Formula & Symmetry & System & Theory & Density of states within about 0.4 eV of the Fermi level [states/eV per atom] \\
\hline
Zn$_{6}$Au$_{4}$Sr & P$\bar{6}$m2, hexagonal & neutral vacant Zn site (11-fold site), 33-atom cell & vdW-DF-cx & 0.345 \\
MgScNi4 & F-43m & neutral Sc-on-Mg antisite, 24-atom cell & HISS & 0.427 \\
CuSrAs & I4$_{1}$md, tetragonal & substitutional La impurity at the Sr site, 1 in 10 & PBEsol & 0.300 \\
Ir$_{4}$Ca$_{3}$Ge$_{4}$ & I$\bar{4}$3m, cubic & - & r²SCAN+SOC & 0.406 \\
CaMo6S8 & R-3 & P substituting for S (next to 1 Ca and 3 Mo), 1 in 16 & PBEsol & 0.545 \\
CoWGe$_{2}$Si$_{2}$ & P4/mmm, tetragonal & - & r2SCAN & 0.298 \\
Al$_{2}$Zn$_{2}$Ca & I4/mmm, tetragonal & - & r2SCAN & 0.330 \\
γ-Nb$_{4}$N$_{3}$ & - & - & MS-B86bl & 0.389 \\